Relaxed structures from a DFT study of interstitial H near the interface of HfSiO4 on Si(001)

They can include metastable forms and reference structures, such as a clean host or a free molecule. Learned potentials proposed many of the starting structures, and made any amorphous part.

A periodic cell (H5Hf19O88Si123, net moment 1 μB), relaxed in r2SCAN:
235
Lattice="10.8885 0 0 0 10.8885 0 -1.2979 0.0441 32.6726" pbc="T T T"
O 9.219 1.392 0.124
O 1.259 3.924 0.095
Si 5.034 5.91 0.084
O 3.57 6.669 0.091
H 4.822 4.444 0.301
Si 0.282 5.201 0.457
Si 5.626 10.219 0.451
Si 8.098 2.489 0.614
Si 7.431 8.625 0.644
Si 10.322 0.311 0.686
Si 2.59 7.85 0.722
Si 2.301 2.872 0.827
Si 9.338 4.152 1.723
Si 6.464 1.231 1.759
Si 6.429 6.834 1.786
Si 3.846 9.482 1.852
Si 9.171 9.553 1.903
Si 1.02 1.369 2.039
Si 1.099 6.712 2.068
Si 3.692 4.025 2.242
Si 7.874 5.445 3.074
Si 5.193 2.605 3.248
Si 10.542 8.148 3.231
Si 2.451 10.839 3.224
Si 7.83 0.012 3.288
Si 10.57 2.812 3.293
Si 5.113 8.107 3.284
Si 2.415 5.451 3.515
Si 6.562 4.059 4.525
Si 3.782 1.308 4.621
Si 9.207 1.403 4.613
Si 9.164 6.783 4.565
Si 1.066 9.496 4.583
Si 6.48 9.5 4.627
Si 1.013 4.066 4.749
Si 3.812 6.826 4.745
Si 10.598 0.009 5.927
Si 2.424 2.675 6
Si 7.869 2.743 5.981
Si 5.205 5.402 5.963
Si 10.515 5.46 6.002
Si 7.847 8.14 5.969
Si 2.405 8.186 6.022
Si 5.123 10.85 5.998
Si 6.498 1.359 7.312
Si 3.805 4.063 7.312
Si 1.027 6.807 7.334
Si 9.235 9.525 7.288
Si 1.054 1.329 7.357
Si 9.203 4.087 7.381
Si 6.515 6.776 7.364
Si 3.767 9.527 7.392
Si 2.424 5.439 8.648
Si 7.868 10.877 8.65
Si -0.301 2.715 8.708
Si 5.155 2.719 8.681
Si 5.137 8.144 8.719
Si -0.311 8.18 8.681
Si 2.412 10.886 8.745
Si 7.862 5.437 8.753
Si 9.196 1.344 10.04
Si 1.091 4.09 10.037
Si 6.528 9.525 10.048
Si 3.809 1.381 10.053
Si 6.483 4.067 10.086
Si 3.751 6.784 10.059
Si 9.237 6.831 10.064
Si 1.042 9.503 10.076
Si 5.172 0.016 11.397
Si 7.833 2.678 11.43
Si 2.481 2.764 11.402
Si 5.119 5.445 11.426
Si -0.265 5.469 11.384
Si 2.404 8.143 11.441
Si 7.874 8.172 11.438
Si -0.335 10.873 11.392
Si 1.088 1.361 12.64
Si 9.232 4.095 12.671
Si 3.815 9.536 12.726
Si 3.813 4.103 12.848
Si 1.056 6.786 12.838
Si 6.479 6.81 12.774
Si 9.218 9.54 12.816
Si 6.475 1.337 12.858
Si -0.242 2.74 13.937
Si 2.428 0.025 14.01
Si 7.843 5.384 14.051
Si 5.155 8.228 14.148
Si 2.456 5.462 14.219
Si -0.331 8.16 14.177
Si 7.84 10.852 14.222
Si 5.144 2.73 14.253
Si 9.307 1.438 15.308
Si 1.04 4.024 15.426
Si 9.078 6.809 15.439
Si 1.14 9.554 15.413
Si 3.655 1.365 15.509
Si 6.593 4.063 15.587
Si 3.847 6.858 15.562
Si 6.51 9.482 15.686
Si -0.136 0.187 16.621
Si -0.506 5.295 16.596
Si 5.618 5.866 16.725
Si 8.35 2.963 16.803
Si 2.731 8.519 16.826
Si 4.891 10.78 16.824
Si 2.006 2.436 16.889
Si 7.312 7.538 16.887
O 9.353 4.198 17.264
O 0.894 1.267 17.386
O 3.843 9.633 17.531
H 9.976 10.328 17.64
O 0.322 6.177 17.679
O 5.358 0.811 18.104
O 8.195 2.039 18.108
H 5.251 5.514 18.118
O 2.066 8.207 18.29
O 2.375 2.983 18.366
O 7.624 7.55 18.498
Hf 0.576 7.171 19.316
O 3.149 0.646 19.613
Si 4.782 1.003 19.598
O -0.313 0.463 19.842
O 9.912 8.578 19.77
Hf 3.191 9.421 19.886
Hf 8.838 1.734 19.96
Hf 1.51 2.099 19.974
O 9.804 5.896 20.004
O -0.118 3.272 20.142
O 4.152 7.738 20.082
O 5.087 2.457 20.207
O 4.321 5.055 20.234
O 7.508 0.402 20.305
O 1.937 6.263 20.337
O 1.269 9.226 20.345
Hf 8.24 7.311 20.358
O 8.319 3.649 20.452
Si -0.23 9.854 20.512
O 5.202 10.547 20.473
Si 9.711 4.4 20.718
Si 3.513 6.379 20.733
Si 4.237 3.625 20.986
O 2.699 3.17 21.085
O 7.602 9.006 21.274
Si 6.622 10.378 21.444
O 7.041 6.244 21.636
O 1.394 0.956 21.883
O 3.173 9.763 22.046
O 9.342 1.672 22.109
O -0.624 9.916 22.075
O 9.962 4.745 22.292
O 3.636 6.578 22.312
O 9.295 7.375 22.338
O 4.911 3.885 22.471
O 5.744 9.264 22.609
Si 2.674 0.298 22.707
O 6.923 0.583 22.657
O 3.857 1.342 22.909
Si 8.028 1.684 23.124
Si 9.662 6.051 23.214
Hf 7.357 8.025 23.201
Hf -0.175 0.41 23.316
O 7.341 3.128 23.349
Hf 6.557 5.059 23.285
Hf 4.139 8.206 23.319
O 5.747 6.983 23.894
O 8.247 5.916 24.041
O 2.093 8.009 24.015
O 1.858 10.912 24.095
Hf 4.61 2.679 24.164
O 0.039 6.212 24.178
O 8.915 1.023 24.361
O 7.864 9.159 24.663
Si 1.349 6.834 24.869
O 5.743 1.343 25.012
O -0.224 10.043 24.96
O 5.645 4.407 25.119
O 3.984 9.261 25.141
O 2.436 5.662 25.17
O 3.044 3.116 25.287
Hf 1.76 9.448 25.721
Hf 8.876 10.347 25.806
Si 2.545 4.387 26.16
O 0.985 7.689 26.197
Si 5.93 1.144 26.585
Si 4.553 9.335 26.662
O 1.104 4.256 26.916
O 7.448 0.679 26.951
O -1.036 1.187 26.98
O 5.75 8.299 27.003
Hf 5.775 4.47 27.136
O 5.001 10.825 27.067
O 1.248 10.668 27.203
O 5.652 2.547 27.297
O 3.627 4.642 27.374
O 9.046 9.207 27.412
O 3.197 9.095 27.503
O 7.682 4.719 27.7
Si 0.241 0.786 27.839
O 1.15 2.028 28.437
O 5.252 6.198 28.445
Si 5.877 7.702 28.534
Hf 8.434 1.106 28.7
Hf 0.625 4.108 28.767
O 9.593 3.212 28.899
O 7.45 7.684 28.946
Si 8.532 8.907 28.906
Si 8.673 4.607 28.975
O -0.9 5.62 29.049
O 3.524 0.861 29.135
O -0.548 0.289 29.201
Hf 3.717 5.154 29.524
O 4.991 8.602 29.518
O 7.877 10.27 29.479
Si 2.313 1.743 29.648
O 5.254 3.883 29.552
O 1.638 5.756 29.576
Hf 3.411 9.773 29.647
O 7.166 2.103 29.757
O -1.044 8.515 29.835
O 2.439 3.374 29.891
O 1.658 8.834 29.913
O 7.737 4.574 30.308
Si 6.552 3.433 30.411
Hf 0.2 7.018 30.398
O 1.543 0.781 30.713
Hf 0.251 10.129 30.776
O 4.183 6.05 31.188
O 3.855 10.222 31.568
O -0.907 6.069 31.72
O 6.124 3.212 31.95
H 6.561 8.267 31.948
O 0.473 8.394 32.053
O -1.063 10.726 32.059
H 1.846 2.287 32.463

A periodic cell (H5Hf19O88Si123, net moment 1 μB), relaxed in r2SCAN:
235
Lattice="10.8885 0 0 0 10.8885 0 -1.2979 0.0441 32.6726" pbc="T T T"
O 1.274 4.015 0.096
O 3.651 6.84 0.137
Si 5.495 10.068 0.093
O 9.246 1.485 0.194
Si 0.304 5.296 0.471
Si 4.876 5.79 0.454
Si 7.445 8.697 0.561
Si 10.34 0.38 0.714
Si 8.152 2.599 0.688
Si 2.616 7.98 0.719
Si 2.333 2.944 0.775
Si 9.391 4.269 1.751
Si 6.499 6.929 1.784
Si 3.911 9.623 1.828
Si 9.157 9.633 1.905
Si 1.07 1.458 2.03
Si 3.879 4.213 1.952
Si 6.645 1.515 2.092
Si 1.142 6.817 2.059
Si 7.936 5.569 3.105
Si 2.52 0.072 3.221
Si 10.577 8.248 3.224
Si 5.203 2.842 3.309
Si 10.623 2.897 3.295
Si 5.167 8.225 3.263
Si 7.915 0.073 3.387
Si 2.529 5.512 3.4
Si 3.824 1.446 4.626
Si 6.617 4.222 4.581
Si 9.232 6.889 4.589
Si 1.123 9.6 4.566
Si 9.294 1.495 4.656
Si 1.114 4.163 4.696
Si 3.862 6.912 4.699
Si 6.516 9.58 4.662
Si -0.21 0.099 5.954
Si 5.169 0.08 5.996
Si 2.466 2.778 6.017
Si 7.918 2.838 5.986
Si 5.249 5.543 5.994
Si 10.607 5.545 5.978
Si 7.897 8.228 5.997
Si 2.453 8.266 5.992
Si 6.551 1.454 7.322
Si 3.857 4.165 7.319
Si 1.088 6.896 7.33
Si 9.292 9.617 7.299
Si 1.114 1.422 7.383
Si 9.274 4.177 7.367
Si 6.565 6.882 7.401
Si 3.81 9.618 7.372
Si 7.914 0.073 8.658
Si -0.26 2.797 8.719
Si 5.201 2.807 8.686
Si 2.469 5.525 8.659
Si 5.175 8.246 8.729
Si -0.261 8.256 8.682
Si 2.464 0.072 8.753
Si 7.919 5.513 8.751
Si 1.134 4.169 10.044
Si 9.239 1.422 10.052
Si 3.86 1.456 10.056
Si 6.536 4.143 10.091
Si 3.795 6.867 10.066
Si 9.285 6.906 10.068
Si 1.088 9.575 10.081
Si 6.572 9.611 10.059
Si -0.299 0.048 11.397
Si 5.212 0.09 11.409
Si 7.869 2.745 11.443
Si 2.518 2.827 11.403
Si -0.229 5.537 11.392
Si 5.159 5.515 11.427
Si 7.91 8.238 11.44
Si 2.441 8.211 11.454
Si 1.127 1.419 12.642
Si 9.269 4.16 12.679
Si 3.854 9.602 12.735
Si 3.85 4.161 12.848
Si 1.089 6.849 12.848
Si 6.516 6.873 12.778
Si 9.252 9.599 12.823
Si 6.51 1.4 12.875
Si -0.209 2.792 13.938
Si 2.456 0.077 14.02
Si 7.866 5.436 14.056
Si 2.482 5.508 14.222
Si -0.307 8.211 14.189
Si 5.188 8.284 14.154
Si 7.868 10.901 14.233
Si 5.165 2.781 14.264
Si 9.343 1.485 15.305
Si 1.07 4.063 15.435
Si 9.099 6.854 15.447
Si 1.169 9.601 15.423
Si 3.679 1.408 15.525
Si 6.618 4.107 15.592
Si 3.874 6.902 15.555
Si 6.539 9.527 15.703
Si -0.113 0.23 16.628
Si -0.495 5.322 16.59
Si 5.634 5.905 16.727
Si 8.369 2.99 16.804
Si 2.749 8.542 16.832
Si 4.905 10.809 16.838
Si 2.028 2.474 16.91
Si 7.33 7.571 16.899
O 9.37 4.225 17.268
O 0.909 1.307 17.413
O 3.862 9.651 17.54
H 9.983 10.363 17.628
O 0.33 6.207 17.67
O 5.355 0.838 18.125
O 8.205 2.046 18.095
H 5.255 5.557 18.119
O 2.092 8.206 18.296
O 2.396 3.008 18.391
O 7.623 7.55 18.514
Hf 0.574 7.173 19.319
O 3.135 0.638 19.623
Si 4.768 0.995 19.618
O -0.338 0.443 19.841
O 9.898 8.556 19.779
Hf 3.187 9.407 19.889
Hf 8.816 1.713 19.955
Hf 1.5 2.09 19.971
O 9.803 5.877 20.001
O -0.139 3.247 20.136
O 4.133 7.721 20.146
O 7.487 0.374 20.297
O 5.075 2.434 20.255
O 4.314 5.029 20.256
O 1.922 6.233 20.323
O 1.255 9.213 20.335
O 8.298 3.63 20.433
Hf 8.232 7.276 20.373
Si -0.247 9.837 20.512
O 5.182 10.518 20.465
Si 9.691 4.377 20.706
Si 3.487 6.341 20.752
Si 4.217 3.605 21.021
O 2.675 3.157 21.1
O 7.602 8.978 21.277
Si 6.605 10.341 21.436
O 7.031 6.206 21.658
O 1.361 0.942 21.881
O 3.142 9.747 22.047
O 9.301 1.651 22.108
O -0.64 9.893 22.076
O 9.922 4.704 22.284
O 3.573 6.509 22.337
O 9.28 7.34 22.358
O 4.875 3.867 22.513
O 5.725 9.215 22.579
Si 2.64 0.284 22.708
O 6.886 0.547 22.652
O 3.814 1.333 22.913
Si 7.987 1.649 23.124
Si 9.638 6.002 23.22
Hf 7.33 7.985 23.198
Hf -0.212 0.395 23.314
Hf 6.522 5.026 23.332
Hf 4.109 8.168 23.28
O 7.292 3.082 23.378
O 5.714 6.943 23.886
O 2.075 7.949 24.041
O 8.229 5.872 24.057
O 1.817 10.884 24.09
Hf 4.562 2.646 24.204
O 0.039 6.123 24.16
O 8.873 0.98 24.355
O 7.811 9.122 24.669
Si 1.311 6.777 24.89
O 5.627 1.244 25.039
O -0.265 10.02 24.958
O 3.999 9.244 25.058
O 5.602 4.341 25.184
O 2.987 3.08 25.315
O 2.406 5.636 25.268
Hf 1.693 9.4 25.684
Hf 8.831 10.306 25.807
Si 2.495 4.332 26.224
O 0.866 7.664 26.168
Si 5.857 1.028 26.603
Si 4.53 9.187 26.582
O 7.41 0.656 26.929
O 1.033 4.191 26.941
O 5.633 8.055 26.938
O -1.065 1.129 26.959
O 5.03 10.63 27.098
Hf 5.68 4.345 27.223
O 1.218 10.58 27.241
O 5.542 2.412 27.34
O 3.124 8.944 27.352
O 8.958 9.165 27.419
O 3.549 4.523 27.47
O 7.605 4.621 27.736
Si 0.192 0.713 27.835
O 1.108 1.946 28.443
Si 5.772 7.57 28.51
O 5.176 6.059 28.588
Hf 8.377 1.059 28.693
Hf 0.588 4.032 28.795
O 9.556 3.155 28.91
O 7.34 7.635 28.925
Si 8.414 8.864 28.907
Si 8.629 4.545 28.987
O -0.943 5.563 29.039
O 3.448 0.703 29.148
O -0.627 0.237 29.188
O 4.847 8.5 29.42
Hf 3.196 9.582 29.443
O 7.763 10.238 29.457
O 5.24 3.757 29.586
O 1.604 5.662 29.634
Si 2.259 1.622 29.655
Hf 3.662 4.979 29.715
O 1.403 8.698 29.695
O 7.172 2.04 29.835
O 2.405 3.243 29.921
O 9.682 8.471 29.883
O 7.715 4.528 30.336
Hf 0.136 7.003 30.324
Si 6.546 3.373 30.468
O 1.47 0.684 30.72
Hf 0.144 10.071 30.778
O 3.459 9.606 31.416
O 3.969 5.377 31.596
O -0.95 6.13 31.721
H 6.71 8.25 31.944
O 6.115 3.209 32.012
O 0.496 8.418 32.015
O -1.127 10.752 32.058
H 1.768 2.307 32.364
H 4.567 0.667 32.591

A periodic cell (H5Hf19O88Si123, charge -1), relaxed in r2SCAN:
235
Lattice="10.8885 0 0 0 10.8885 0 -1.2979 0.0441 32.6726" pbc="T T T"
O 1.245 3.968 0.044
O 3.593 6.821 0.057
O 9.099 1.572 0.218
Si 0.275 5.236 0.471
Si 4.836 5.762 0.455
Si 5.625 10.242 0.475
Si 10.215 0.483 0.638
Si 7.423 8.649 0.634
Si 7.848 2.735 0.701
Si 2.569 7.932 0.744
Si 2.294 2.908 0.76
H 6.728 3.861 1.21
Si 9.363 4.196 1.728
Si 6.47 1.209 1.8
Si 6.455 6.867 1.803
Si 3.856 4.162 1.923
Si 3.848 9.531 1.876
Si 9.187 9.608 1.855
Si 1.016 1.418 2
Si 1.115 6.742 2.072
Si 7.914 5.496 3.073
Si 2.449 0.016 3.213
Si 5.182 2.673 3.151
Si 10.551 8.197 3.204
Si 7.848 0.011 3.288
Si 10.599 2.861 3.276
Si 5.138 8.155 3.292
Si 2.503 5.432 3.396
Si 6.571 4.089 4.471
Si 3.79 1.399 4.58
Si 9.228 1.434 4.582
Si 9.186 6.835 4.561
Si 1.077 9.537 4.559
Si 6.505 9.533 4.642
Si 1.079 4.104 4.697
Si 3.826 6.832 4.7
Si 10.61 0.044 5.91
Si 7.878 2.776 5.939
Si 5.228 5.425 5.932
Si 5.134 0.031 5.958
Si 2.438 2.715 5.996
Si 10.573 5.504 5.956
Si 2.422 8.207 5.98
Si 7.868 8.172 5.98
Si 1.067 1.36 7.342
Si 6.517 1.401 7.292
Si 3.829 4.099 7.298
Si 9.236 4.121 7.326
Si 1.055 6.843 7.317
Si 6.531 6.796 7.349
Si 3.787 9.564 7.344
Si 9.254 9.564 7.283
Si 7.88 0.025 8.636
Si 2.446 5.471 8.636
Si 2.429 0.02 8.718
Si -0.292 2.746 8.684
Si 5.175 2.752 8.668
Si 7.891 5.457 8.723
Si -0.291 8.21 8.666
Si 5.152 8.178 8.688
Si 3.826 1.403 10.031
Si 9.211 1.376 10.026
Si 1.106 4.117 10.016
Si 3.771 6.818 10.043
Si 9.254 6.854 10.044
Si 6.542 9.552 10.028
Si 6.511 4.093 10.071
Si 1.063 9.529 10.062
Si 5.185 0.037 11.382
Si 7.848 2.702 11.423
Si 2.493 2.784 11.382
Si -0.252 5.491 11.369
Si 5.139 5.473 11.408
Si 2.42 8.167 11.433
Si 7.886 8.193 11.419
Si -0.321 10.898 11.376
Si 1.103 1.381 12.628
Si 9.248 4.118 12.662
Si 3.832 9.558 12.719
Si 6.487 1.354 12.848
Si 3.829 4.123 12.828
Si 1.068 6.806 12.826
Si 6.495 6.833 12.765
Si 9.23 9.56 12.802
Si -0.229 2.758 13.928
Si 2.44 0.043 14.003
Si 7.855 5.403 14.044
Si 5.169 8.247 14.143
Si 5.152 2.746 14.242
Si 2.468 5.476 14.206
Si -0.322 8.176 14.167
Si 7.848 10.865 14.214
Si 9.319 1.451 15.295
Si 1.055 4.036 15.421
Si 9.088 6.823 15.437
Si 1.152 9.567 15.404
Si 3.666 1.379 15.508
Si 6.603 4.074 15.577
Si 3.856 6.872 15.552
Si 6.522 9.495 15.69
Si -0.128 0.197 16.609
Si -0.499 5.301 16.586
Si 5.623 5.875 16.716
Si 8.359 2.967 16.797
Si 2.736 8.527 16.825
Si 4.896 10.789 16.826
Si 2.014 2.445 16.89
Si 7.321 7.543 16.892
O 9.361 4.203 17.256
O 0.898 1.276 17.383
O 3.848 9.639 17.532
H 9.979 10.337 17.624
O 0.324 6.177 17.678
O 5.355 0.819 18.113
O 8.205 2.04 18.102
H 5.25 5.52 18.108
O 2.067 8.209 18.288
O 2.38 2.981 18.373
O 7.625 7.532 18.506
Hf 0.579 7.162 19.317
O 3.147 0.638 19.62
Si 4.779 0.995 19.609
O -0.317 0.444 19.836
O 9.909 8.557 19.772
Hf 3.192 9.411 19.897
Hf 8.835 1.715 19.958
Hf 1.512 2.091 19.979
O 9.807 5.878 20.009
O -0.12 3.256 20.146
O 4.153 7.725 20.079
O 5.085 2.441 20.236
O 7.507 0.378 20.296
O 4.332 5.038 20.259
O 1.945 6.247 20.326
O 1.266 9.209 20.349
O 8.318 3.631 20.448
Hf 8.233 7.279 20.371
Si -0.235 9.836 20.51
O 5.199 10.531 20.472
Si 9.708 4.382 20.722
Si 3.517 6.366 20.736
Si 4.237 3.611 21.018
O 2.694 3.166 21.092
O 7.593 8.981 21.272
Si 6.619 10.357 21.442
O 7.036 6.221 21.659
O 1.383 0.941 21.881
O 9.335 1.654 22.102
O 3.171 9.759 22.052
O -0.634 9.897 22.07
O 9.954 4.724 22.297
O 3.624 6.576 22.314
O 9.29 7.353 22.345
O 4.897 3.869 22.509
O 6.917 0.567 22.648
O 5.734 9.243 22.609
Si 2.666 0.296 22.713
O 3.829 1.359 22.914
Si 8.025 1.662 23.122
Si 9.654 6.029 23.223
Hf 7.34 7.994 23.198
Hf -0.181 0.382 23.321
Hf 6.542 5.024 23.347
Hf 4.131 8.191 23.337
O 7.352 3.108 23.369
O 5.731 6.964 23.909
O 2.082 7.988 24.018
O 8.244 5.896 24.056
O 1.852 10.895 24.098
Hf 4.562 2.677 24.222
O 0.037 6.187 24.18
O 8.909 0.982 24.348
O 7.846 9.128 24.659
Si 1.34 6.816 24.879
O -0.232 10.002 24.947
O 5.667 1.272 24.993
O 5.609 4.38 25.154
O 2.431 5.653 25.195
O 3.977 9.212 25.173
O 2.988 3.104 25.332
Hf 1.76 9.425 25.73
Hf 8.871 10.302 25.801
Si 2.514 4.388 26.208
O 0.965 7.674 26.2
Si 5.91 1.087 26.561
Si 4.522 9.273 26.708
O 7.447 0.667 26.892
O -1.041 1.167 26.934
O 1.056 4.283 26.934
O 5.662 8.183 27.072
O 5.043 10.742 27.092
O 5.606 2.497 27.243
Hf 5.701 4.427 27.238
O 1.248 10.686 27.163
O 3.579 4.625 27.432
O 8.992 9.156 27.409
O 3.148 9.09 27.525
O 7.626 4.73 27.726
Si 0.231 0.784 27.808
O 1.125 2.028 28.417
Hf 8.43 1.079 28.65
O 5.169 6.17 28.646
Si 5.799 7.667 28.632
Hf 0.599 4.115 28.79
O 9.579 3.212 28.867
Si 8.48 8.884 28.914
Si 8.649 4.601 28.98
O 7.385 7.676 29.002
O 3.502 0.843 29.1
O -0.923 5.617 29.069
O -0.563 0.266 29.153
O 5.261 3.829 29.448
O 7.838 10.265 29.448
Si 2.285 1.709 29.62
O 7.155 2.084 29.646
O 1.625 5.742 29.634
O 4.912 8.594 29.591
Hf 3.677 5.057 29.715
Hf 3.338 9.782 29.711
O 2.405 3.326 29.908
O -1.095 8.514 29.852
O 1.592 8.808 29.947
O 7.718 4.528 30.313
Si 6.535 3.375 30.366
Hf 0.195 7.047 30.429
O 1.529 0.715 30.662
Hf 0.149 10.144 30.802
O 3.974 5.393 31.589
O 3.823 10.262 31.592
O -0.93 6.128 31.739
O 6.033 3.101 31.831
H 6.544 8.282 31.937
O -1.179 10.9 31.98
O 0.398 8.48 32.101
H 1.738 2.258 32.361

A periodic cell (H5Hf19O88Si123, charge -1), relaxed in r2SCAN:
235
Lattice="10.8885 0 0 0 10.8885 0 -1.2979 0.0441 32.6726" pbc="T T T"
O 1.183 3.994 0.095
Si 5.362 8.937 0.097
O 9.198 1.513 0.212
Si 4.783 6.338 0.221
Si 0.204 5.257 0.5
Si 7.618 8.429 0.624
Si 10.343 0.435 0.666
Si 8.081 2.608 0.688
Si 2.37 7.906 0.719
Si 2.341 3.021 0.772
H 5.656 0.676 1.06
Si 9.342 4.221 1.791
Si 3.903 4.429 1.797
Si 6.552 6.749 1.844
Si 3.837 9.379 1.818
Si 9.186 9.643 1.873
Si 1.108 1.458 1.999
Si 6.508 1.487 1.981
Si 1.015 6.738 2.126
Si 2.537 0.024 3.172
Si 5.15 2.94 3.203
Si 7.965 5.501 3.214
Si 7.851 0.069 3.304
Si 10.623 2.848 3.288
Si 5.182 8.1 3.262
Si 10.544 8.26 3.257
Si 2.509 5.482 3.383
Si 3.826 1.464 4.545
Si 9.254 1.449 4.615
Si 6.594 4.16 4.602
Si 9.236 6.88 4.635
Si 6.494 9.547 4.609
Si 1.135 9.585 4.56
Si 1.099 4.139 4.686
Si 3.847 6.851 4.712
Si 5.161 0.078 5.936
Si 10.651 0.068 5.927
Si 2.453 2.743 5.987
Si 7.907 2.787 5.988
Si 5.231 5.488 6.005
Si 10.621 5.53 5.99
Si 2.459 8.243 5.987
Si 7.865 8.215 5.992
Si 6.542 1.409 7.314
Si 3.838 4.118 7.319
Si 1.101 6.874 7.338
Si 3.811 9.616 7.343
Si 9.276 9.588 7.29
Si 1.091 1.399 7.355
Si 9.264 4.156 7.351
Si 6.542 6.858 7.392
Si 7.908 0.043 8.657
Si 2.449 0.054 8.728
Si -0.268 2.78 8.704
Si 5.193 2.769 8.679
Si 2.474 5.498 8.662
Si 7.909 5.493 8.738
Si -0.269 8.231 8.673
Si 5.164 8.236 8.715
Si 3.845 1.429 10.047
Si 9.232 1.404 10.041
Si 1.126 4.148 10.038
Si 6.527 4.12 10.077
Si 3.794 6.852 10.062
Si 9.277 6.882 10.059
Si 1.081 9.556 10.066
Si 6.565 9.585 10.057
Si -0.302 0.032 11.387
Si 5.203 0.067 11.402
Si 7.863 2.729 11.433
Si 2.513 2.809 11.396
Si -0.235 5.518 11.386
Si 5.16 5.5 11.42
Si 2.433 8.194 11.444
Si 7.907 8.215 11.436
Si 1.122 1.403 12.637
Si 9.263 4.142 12.674
Si 3.848 9.582 12.73
Si 3.846 4.148 12.839
Si 1.083 6.832 12.841
Si 6.515 6.854 12.778
Si 9.249 9.584 12.814
Si 6.503 1.383 12.864
Si -0.213 2.777 13.934
Si 2.454 0.063 14.014
Si 7.868 5.422 14.057
Si 2.481 5.496 14.216
Si -0.309 8.198 14.183
Si 5.184 8.267 14.151
Si 7.864 10.887 14.223
Si 5.164 2.769 14.256
Si 9.337 1.471 15.3
Si 1.068 4.053 15.429
Si 9.1 6.843 15.448
Si 1.167 9.588 15.418
Si 3.677 1.398 15.519
Si 6.616 4.094 15.589
Si 3.871 6.89 15.557
Si 6.535 9.516 15.697
Si -0.115 0.218 16.621
Si -0.491 5.314 16.59
Si 5.636 5.895 16.726
Si 8.37 2.981 16.8
Si 2.748 8.538 16.831
Si 4.906 10.804 16.833
Si 2.026 2.464 16.902
Si 7.331 7.563 16.898
O 9.372 4.215 17.265
O 0.908 1.297 17.402
O 3.861 9.649 17.539
H 9.986 10.355 17.628
O 0.336 6.193 17.676
O 5.359 0.835 18.119
O 8.21 2.041 18.095
H 5.262 5.546 18.119
O 2.086 8.21 18.294
O 2.393 3 18.384
O 7.626 7.549 18.514
Hf 0.579 7.172 19.319
O 3.144 0.643 19.621
Si 4.776 1 19.614
O -0.323 0.447 19.838
O 9.908 8.562 19.775
Hf 3.193 9.414 19.893
Hf 8.828 1.715 19.955
Hf 1.509 2.095 19.976
O 9.807 5.883 20.002
O -0.126 3.257 20.139
O 4.144 7.727 20.122
O 5.083 2.441 20.248
O 7.498 0.379 20.294
O 4.324 5.035 20.257
O 1.935 6.243 20.326
O 1.264 9.216 20.341
O 8.309 3.633 20.427
Hf 8.234 7.284 20.376
Si -0.237 9.841 20.512
O 5.192 10.528 20.466
Si 9.698 4.383 20.708
Si 3.503 6.354 20.747
Si 4.23 3.612 21.023
O 2.688 3.165 21.099
O 7.606 8.988 21.278
Si 6.614 10.354 21.44
O 7.038 6.216 21.655
O 1.376 0.949 21.88
O 3.158 9.761 22.047
O 9.318 1.657 22.099
O -0.633 9.901 22.073
O 9.928 4.715 22.285
O 3.599 6.534 22.329
O 9.289 7.351 22.35
O 4.889 3.873 22.514
O 6.899 0.569 22.647
O 5.734 9.235 22.589
Si 2.654 0.296 22.711
O 3.827 1.347 22.92
Si 8.007 1.664 23.121
Si 9.647 6.018 23.217
Hf 7.342 8.001 23.204
Hf -0.199 0.396 23.32
Hf 6.535 5.032 23.342
Hf 4.122 8.184 23.298
O 7.329 3.107 23.364
O 5.726 6.961 23.893
O 2.083 7.971 24.02
O 8.239 5.895 24.058
O 1.83 10.897 24.092
Hf 4.566 2.667 24.218
O 0.048 6.148 24.152
O 8.891 0.994 24.349
O 7.832 9.149 24.657
Si 1.329 6.797 24.875
O 5.663 1.281 25.034
O -0.252 10.025 24.953
O 3.991 9.25 25.082
O 5.622 4.36 25.173
O 2.423 5.649 25.226
O 2.988 3.097 25.317
Hf 1.719 9.415 25.701
Hf 8.851 10.321 25.821
Si 2.503 4.364 26.215
O 0.902 7.673 26.164
Si 5.881 1.062 26.602
Si 4.532 9.227 26.611
O 7.423 0.661 26.941
O -1.056 1.157 26.937
O 1.047 4.246 26.938
O 5.671 8.125 26.942
O 5.022 10.685 27.082
Hf 5.712 4.387 27.236
O 1.226 10.621 27.215
O 5.574 2.452 27.326
O 3.575 4.576 27.437
O 3.133 8.99 27.39
O 9.001 9.155 27.401
Si 0.21 0.763 27.814
O 7.63 4.655 27.761
O 1.128 1.993 28.416
O 5.202 6.112 28.544
Si 5.813 7.621 28.511
Hf 8.394 1.082 28.71
Hf 0.593 4.078 28.801
O 9.558 3.158 28.915
O 7.384 7.651 28.921
Si 8.493 8.852 28.906
Si 8.649 4.56 29.025
O 3.491 0.785 29.101
O -0.921 5.56 29.115
O -0.601 0.272 29.156
O 4.885 8.547 29.418
Hf 3.256 9.676 29.511
O 7.84 10.232 29.451
Si 2.289 1.674 29.627
O 5.243 3.815 29.564
O 1.61 5.697 29.616
Hf 3.663 5.066 29.669
O 7.144 2.05 29.817
O 2.415 3.295 29.909
O -1.107 8.462 29.852
O 1.511 8.729 29.891
O 7.716 4.522 30.358
Si 6.528 3.387 30.461
Hf 0.22 7.007 30.525
O 1.527 0.684 30.665
Hf 0.135 10.12 30.766
O 3.676 9.798 31.429
O 3.969 5.726 31.451
O -1.044 6.15 31.781
O -1.158 0.056 31.943
O 6.07 3.223 31.994
H 6.943 7.864 32.083
O 0.212 8.576 32.133
H 1.727 2.36 32.339
O 1.834 6.766 32.438
